Within DFT-r2SCAN, PdSrSi (P213) is found to have a fraction of incident solar radiation absorbed by a flat surface of 47 %, a plasmonic quality factor −ε1/ε2 at 633 nm of 0.00, a reflectivity R(λ = 633 nm) of 52 % and a daylight transmittance at a film thickness of 10 nm of 25 %.